1. α-cristobalite SiO2(101) with a single-silanol density of 4.9 nm⁻², band of the antisymmetric C-H stretch of CH3 bonded to O (6 modes per cell) at the reacting site after the step O-H* + Si(nPr)(OMe)3 → O-Si(OMe)3* + C3H8, A_cell = 1.6 nm²: DFT (PBEsol) (remark: not checked against measurements; the product may have lower forms; rough, from few k-points) per-cell infrared absorption intensity summed over x and y in the surface plane 37 km/mol